TM gives Ge3SSe3Te2 (P3m1, no. 156) (remark: doubtful: it includes the strain energy of another functional's geometry) a formation energy of -0.1 eV atom⁻¹.
r²SCAN predicts that Zr2FeAl3 (R-3m, no. 166) (ferromagnetic alignment) has a density of states N(E) averaged over approximately E_F ± 0.4 eV of 0.711 states/eV per atom, a spin polarisation in the vicinity of the Fermi level of 7.03 % and a highest spin magnetic moment among all atomic sites of 2.576 μB.